DFT results

Compound, Symmetry, Theory, Remark, Calculated VBM–CBM gap [eV], measured
ZnGa2O4, Imma, r2SCAN+U, -, 2.08, -
tetragonal TbNiSb2, P4/nmm, r2SCAN, 4f levels left out, 0.00, -
orthorhombic As4Se3S3, Pmc21, HSE06+D3, -, 1.25, As4Se3S3 (amorphous): optical gap 2.0 eV
orthorhombic Cs2GeTe4, Pnma, HSE06+D3, -, 0.96, -
monoclinic Ga2AlAsTe3, Cm, HSE06, -, 0.77, -
BiInTe, Pnma, r2SCAN, -, 0.92, -
RbBi4Se7, C2/m, HSE06, -, 1.37, -
Na2Ge(OH)6, P-3, HSE06, -, 6.15, -